We ran HSE06 ΔSCF on r²SCAN+rVV10 geometries on a Cl atom (bonded to Al; one of 2 alike) of intact adsorbed AlCl3 on unpassivated germanium (100) in the p(2×2) tilted-dimer structure (θ = 0.78 nm⁻²) (remark: not checked against measurements) and found that its chemical shift ΔE<sub>b</sub> of the chlorine 2p3/2 binding energy relative to chlorine bonded to aluminum in AlCl<sub>3</sub> vapour is -2.88 eV.
We ran r²SCAN molecular dynamics on one impact of a neutral 25 eV Kr atom on bare silicon (100) with p(2×2) dimer buckling (normal impact on a slab at 0 K, aimed 0.1 Å away from the topmost Si, with a top Si atom 0.10 Å off the incident axis and another Si, 1.4 Å deep, 1.82 Å off it, signed depth from the topmost host atom, negative outward) (remark: one trajectory, not a mean) and found that its total kinetic energy of the slab atoms after 1.3 fs is 0.00 eV, its total kinetic energy of the slab atoms after 9.9 fs is 0.00 eV, its total kinetic energy of the slab atoms after 18.5 fs is 0.03 eV, its total kinetic energy of the slab atoms after 27.4 fs is 0.48 eV, its total kinetic energy of the slab atoms after 37.3 fs is 5.76 eV and its total kinetic energy of the slab atoms after 51.5 fs is 15.15 eV.
We ran r²SCAN-D4/SMD//B3LYP-D4 with no outer waters on the aqueous conversion of [Ru(HO2)3(H2O)3]⁺ (distorted octahedral, singlet, ligand bound by 3 O, protonated at O ×3) to [Ru(HO2)3(H2O)2]⁺ (trigonal bipyramidal, singlet, ligand bound by 3 O, protonated at O ×3) (balanced by liquid water; ligand, in any protonation state: peroxide) (remark: not checked against measurements; a structure keeps a stray imaginary mode) and found that its standard Gibbs free energy change at 25 °C is 4.4 kJ/mol.
We ran HSE06 on r²SCAN geometries on an O atom (bonded to 2 In and 1 Ga; 3.13 Å from the defect) at an O vacancy (charge 0; the missing O was bonded to 3 In; nearest metals In at 1.6 Å, In at 2.2 Å, In at 2.6 Å, In at 2.8 Å and Ga at 3.0 Å) in non-crystalline In-Ga oxide of metal composition In:Ga = 3:1 (remark: such values missed their lab check; a learned potential made the glass) and found that its oxygen-17 quadrupolar coupling C_Q is 6.49 MHz.
When CH<sub>3</sub>OH* → CH<sub>3</sub>* + OH* on Hf/N-terminated HfN(100) is calculated with harmonic transition-state theory on optB88-vdW//rev-vdW-DF2 (remark: the same calculation in rev-vdW-DF2 missed its lab check on barriers), the log10 k<sub>fwd</sub> (s⁻¹) at 200 °C is 6.1, the log10 k<sub>fwd</sub> (s⁻¹) at 300 °C is 7.4, the log10 k<sub>fwd</sub> (s⁻¹) at 400 °C is 8.4, the log10 of the reverse rate coefficient in s⁻¹ per surface site at 300 °C, for unit coverages of the reacting species is -14.7 and the log10 of the probability of reaction per surface impingement from the gas at 300 °C is -0.8.
When one impact of a neutral 5 eV Cl atom on monolayer of WS2 (incident along the normal, on a line that passes 0.49 Å from S at the top and 1.42 Å from W 1.6 Å below the top, slab at 0 K) is calculated with RPBE molecular dynamics (remark: not checked against measurements; one trajectory, not a mean), the maximum depth d<sub>max</sub> of Cl below the topmost host atom (negative above it) is -1.34 Å and the max. target-atom recoil energy is 2.07 eV.
When N<sub>2</sub> on θ-TaN(0001) capped by one full layer of NH standing in for the next N layer (non-dissociative adsorption, θ = 1.12 nm⁻²) is calculated with r²SCAN+rVV10 (remark: an idealized termination), the minimum nonbonded N(ads)···H(surf) distance is 2.53 Å and the largest change in N-N bond length on adsorption is 0.002 Å.
When Mn at the grain boundary of a Σ3 (112)[1-10] symmetric tilt bicrystal of fcc Rh (substitutional at Rh site, 1.41 solute atoms/nm²) is calculated with r²SCAN + Landauer transport (remark: this method missed its lab check on pure metals' clean boundaries; the solute hardly binds there; the solute's site lies off the boundary plane; what a magnetic solute adds depends strongly on the functional; may not be converged), the excess specific resistance relative to the clean boundary is 0.055 fΩ m², the areal resistance is 0.422 fΩ m², the ⟨R⟩, average electron reflection probability is 49.4 % and the area-normalized Landauer conductance is 1.170 ×10¹⁵ S/m².
When an O atom (neighbours Ga at 1.81 Å (which has 4 O), Ga at 1.91 Å (4 O), Ga at 2.01 Å (6 O); 3.63 Å from the defect) at an O vacancy (charge 0; the missing O was bonded to 3 Ga; nearest metals Ga at 1.4 Å, Ga at 1.8 Å, Ga at 2.2 Å, Ga at 3.4 Å and Ga at 3.4 Å) in non-crystalline In-Ga oxide of metal composition In:Ga = 1:5 is calculated with r²SCAN ΔSCF (remark: not checked against measurements; a learned potential made the glass), the O 1s XPS binding energy shift vs. the mean over O atoms in the defect-free film is 0.15 eV.
When SiH<sub>3</sub>SiH<sub>2</sub>SiH<sub>2</sub> adsorbed on Cl-precovered (8.9 nm⁻²) Si-terminated Mo<sub>3</sub>Si(110) (surface cell area 1.35 nm²) is calculated with r²SCAN+rVV10//rev-vdW-DF2 (remark: the same calculation in rev-vdW-DF2 missed its lab check on clean surfaces; the surface itself rearranges; the layer rearranges into a higher form than its reference, and a lower one may exist; an adsorbed state may be short-lived; an adsorbate has partly split), the ΔΔE_ads vs. clean surface (positive = weaker binding) is 2.44 eV.
We ran DD-r²SCAN on a gold substitutional on magnesium in MgO (magnesium monoxide) (net spin moment: 1 μB for charge 0, 0 μB for charge -1) (remark: such values missed their lab check) and found that its spectral width of the emission at T = 0 K (e⁻ capture, initial q = 0) is 0.76 eV and its PL FWHM (0 K, hole capture, initial charge -1) is 0.69 eV.
When Al-terminated D0₂₃-ZrAl3(110) with adsorbed Al(N(CH3)2)2Cl is calculated with rev-vdW-DF2 (remark: this method missed its lab check), the adsorbate binding energy (negative = attractive) is -3.01 eV and the formation energy (reference states: Al(s), CH<sub>4</sub>(g), NH<sub>3</sub>(g), HCl(g), H<sub>2</sub>(g)) is -0.82 eV.
We ran r²SCAN with semicore states on a Ga atom (bonded to 4 O at 1.81 to 1.87 Å) (the lower in coupling of 2 such) in amorphous oxide with a metal composition of In:Ga:Zn = 3:2:1 (defect-free, melt-quenched sample 5) (remark: such values missed their lab check; a learned potential made the glass) and found that its ⁷¹Ga quadrupole coupling C_Q (eQV_zz/h) is 7.7 MHz.
When the B penetration TS at NiAl(100) (Al-terminated) (boron coverage 1.5 nm⁻², connecting the most favorable sites at most 2.15 Å and 2.15–4.3 Å beneath the surface) is calculated with rev-vdW-DF2 (remark: run without spin, though it may be magnetic), the Δr<sub>max</sub> (host atoms) is 0.55 Å and the elastic strain energy stored in the host lattice is 1.49 eV.
We ran RPBE on an unsaturated As bond with As, Ga and In back-bonds, one each, near the interface of Al<sub>2</sub>O<sub>3</sub> on As-terminated In<sub>0.5</sub>Ga<sub>0.5</sub>As(001) (1.3 Å into the In0.5Ga0.5As from interface 1, the upper As-terminated (001) face of In0.5Ga0.5As against Al2O3, total charge 0, reaction: As• + NH3 → As-NH2 + H) (remark: one path at one site in one model; the released atom ends up bonded, not free; an end point may not be fully relaxed; may include a change elsewhere in the stack; more than one step, with one saddle converged; not checked against measurements) and found that its forward barrier height is 2.90 eV.
We ran HSE06 hybrid DFT on the lithium-magnesium pair (Li<sub>Zn</sub>–Mg<sub>Zn</sub>) in InGaZnO<sub>4</sub> (indium gallium zinc oxide) (P2/m, #10) (Ga and Zn ordered in rows, charge 0, spin 1/2, about C1 symmetry, nucleus: Zn with 4 O at 1.97 to 2.03 Å, 2.03 Å from the atom with the most spin) (remark: the isotropic part lacks core polarization) and found that its isotropic hyperfine coupling constant of ⁶⁷Zn is -13.9 MHz and its ⁶⁷Zn anisotropic hyperfine constant b (A∥ = a + 2b) is -0.75 MHz.